According to r2SCAN meta-GGA, Cu substituting for Zn (site 2 of 2) in Zn3Ta2O8 in C2/c (1 in 6) has a lattice constant a of 8.894 Å, a lattice constant b of 8.507 Å, a lattice constant c of 9.428 Å, a mean distance from the doped site to its 4 nearest neighbours of 1.948 Å and a change in volume per atom of -0.245 %.
According to r2SCAN meta-GGA, In2NP in Cm has a lattice constant a of 14.27 Å, a lattice constant b of 3.851 Å and a lattice constant c of 9.168 Å.